Calculated properties

formula	space group	system	functional	result
orthorhombic ZnTlSb	#62	-	r2SCAN+rVV10	distance to the next valence band 0.14 eV
monoclinic Na4AlV3O8	#12	-	r2SCAN+U	magnetic moment 0.12 μB per atom
orthorhombic SmCo2In	#51	-	r2SCAN	net moment without 4f moments 0.00 μB per formula unit
hexagonal Ta4GaC2P	#187	-	r2SCAN	mean Bader charge (Ta) 1.53 e; mean Bader charge (Ga) -0.74 e; mean Bader charge (C) -2.01 e; mean Bader charge (P) -1.36 e
cubic MnFeRhSi	#216	-	r2SCAN	states at the Fermi level per eV per atom of its element (Mn 3d) 0.29; states at the Fermi level per eV per atom of its element (Fe 3d) 0.61; states at the Fermi level per eV per atom of its element (Rh 4d) 0.29; states at the Fermi level per eV per atom of its element (Si 3p) 0.15
orthorhombic Mg5PdPt6	#71	-	r2SCAN	reflectance (450 nm) 57 %; reflectance (550 nm) 58 %; reflectance (633 nm) 60 %; reflectance (650 nm) 60 %
monoclinic La2Cu2O5	#9	-	r2SCAN+U	mean Bader charge (La) 2.14 e; mean Bader charge (Cu) 1.12 e; mean Bader charge (O) -1.30 e
triclinic Li2AgNiF6	#1	-	r2SCAN+U	magnetic moment 0.10 μB per atom
orthorhombic LaAg2Sb2	#63	-	r2SCAN+rVV10	interband ε2 (0.5 eV) 40; interband ε2 (0.75 eV) 23; interband ε2 (1 eV) 20; interband ε2 (1.25 eV) 17; interband ε2 (1.5 eV) 16; interband ε2 (2 eV) 17
tetragonal Cs2NbOF5	#107	-	r2SCAN	electron effective mass 30.00 electron masses
hexagonal Y2Cu2SnSi	#187	-	HSE06	calculated band gap 0.00 eV
tetragonal Pt9CuGa2	#123	-	r2SCAN	nearest neighbours (Pt–Cu) 2.74 Å; nearest neighbours (Pt–Ga) 2.74 Å; nearest neighbours (Pt–Pt) 2.74 Å
triclinic Nd4Zr3O12	#2	-	r2SCAN shifted to the HSE06 gap	refractive index at 589 nm (at 39° from c) 2.02; refractive index at 589 nm (at 36° from a) 2.05; refractive index at 589 nm (at 28° from b) 2.06
orthorhombic Ca3Mg5	#65	-	r2SCAN	interband ε2 (0.5 eV) 87; interband ε2 (0.75 eV) 27; interband ε2 (1 eV) 19; interband ε2 (1.25 eV) 11; interband ε2 (1.5 eV) 11; interband ε2 (2 eV) 9.1
rhombohedral Ra2ScWO6	#166	-	r2SCAN+U	energy above hull 0.0 meV/atom; density 9.02 g/cm³
Co3Ir2Pt2	C2/m	-	r2SCAN	mean Bader charge (Co) 0.54 e; mean Bader charge (Ir) -0.31 e; mean Bader charge (Pt) -0.50 e
hexagonal LaMg2Ni3	#191	-	r2SCAN	permittivity at 633 nm (ε1) 1.7; permittivity at 633 nm (ε2) 16
trigonal RbYCu2Sb2	#164	-	HSE06	calculated band gap 0.00 eV
triclinic C4H10O	#1	-	r2SCAN+rVV10	hole mass (at 3° from a) 5.4 m_e; hole mass (at 12° from [01−1]) 48 m_e
monoclinic Ca4IrCu	#15	iridium-193 Mössbauer spectra	r2SCAN	isomer shift against Ir metal (Ir) 1.76 mm/s
monoclinic Au2ZnIn	#11	-	r2SCAN	states at the Fermi level 0.33 per eV per atom
orthorhombic TlCoPaSe3	#63	-	r2SCAN+rVV10	states at the Fermi level per eV per atom of its element (Tl 6s) 0.003; states at the Fermi level per eV per atom of its element (Tl 6p) 0.032; states at the Fermi level per eV per atom of its element (Co 3d) 0.41; states at the Fermi level per eV per atom of its element (Pa 6d) 0.17; states at the Fermi level per eV per atom of its element (Pa 5f) 0.41; states at the Fermi level per eV per atom of its element (Se 4p) 0.039
tetragonal BaPt4Au8	#139	-	r2SCAN	mean Bader charge (Ba) 1.41 e; mean Bader charge (Pt) -0.21 e; mean Bader charge (Au) -0.07 e
tetragonal BaGa4Al3	#123	-	r2SCAN	nearest neighbours (Ga–Ga) 2.62 Å; nearest neighbours (Ga–Al) 2.66 Å; nearest neighbours (Ba–Ga) 3.49 Å